Nitrogen substituting for arsenic in cubic AsB (defect conc. 1E20/cm³, charge 0) was studied in PBEsol (partly with r2SCAN force constants) + T-matrix and Boltzmann transport (remark: the same calculation in r2SCAN missed its lab check), where its mean phonon-defect scattering rate from the mass change alone (1.5 THz) equals 0.15 ns⁻¹, its mean phonon-defect scattering rate from the mass change alone (2 THz) equals 0.47 ns⁻¹, its mean phonon-defect scattering rate from the mass change alone (3 THz) equals 2.3 ns⁻¹, its mean phonon-defect scattering rate from the mass change alone (4 THz) equals 8.6 ns⁻¹, its mean phonon-defect scattering rate from the mass change alone (6 THz) equals 48 ns⁻¹ and its mean phonon-defect scattering rate from the mass change alone (8 THz) equals 52 ns⁻¹.
Within RPBE//rev-vdW-DF2, the reaction CHCHCHCHC* + O* → CCHCHCHC* + OH* on Ru(0001) (remark: not checked against measurements) is found to have a reaction energy (each species adsorbed separately) of 0.25 eV.